Computed values

crystal; space group; method; result
In3Ga8Sn3; Immm; r²SCAN; mean atomic volume 22.5 Å³ per atom
SrCaAsBr; R3m; HSE; calculated E_gap 2.10 eV
RaPb4Se5; Immm; r²SCAN with spin–orbit coupling; "SOC-induced valence-band spin splitting 0.00 meV; valence-band spin-splitting strength α_v 0.00 eV Å; CB spin splitting 0.00 meV; conduction-band spin-splitting coefficient α 0.00 eV Å"
Fr2NiVS4; Fddd; r²SCAN+rVV10 shifted to the HSE06 gap; "zero-frequency electronic refractive index 2.24; high-frequency relative permittivity 5.02; refractive index at 589 nm 2.35; long-wavelength Δn 0.407; refractive-index anisotropy at 589 nm 0.468; direct optical absorption onset E_onset at 1 μm⁻¹ 1.96 eV"